DFT results

PET-OMAD-S+D3(BJ) (machine-learned potential) predicts that Nb2 Pt1 S10 Sn2 (Cm) has an atomic volume of 19.3 Å^3/atom. optB88-vdW gives AgCrO2 (C2/m) (-2% biaxial strain in the (100) plane) a largest on-site spin moment of 2.554 Bohr magnetons.